First-principles data

With DLPNO-CCSD(T)/CBS//B3LYP-D4 plus ωB97M-V/SMD solvation, we obtain for hydrolysis of the Si–N bond in the silicon nitride cluster model Si(NHSiH3)2(NH2)-NH2 by water in aqueous solution (neat H₂O, associative path, 3 added explicit H₂O) (remark: this method missed its lab check; ωB97M-V's Si-N barriers are far below those from measured etch rates) a ΔG‡(25 °C, largest rise from reactants or any earlier minimum) of 91.8 kJ mol⁻¹ and a base-10 logarithm of the per-bond Eyring rate (s⁻¹) in neat water at 25 °C of -3.3.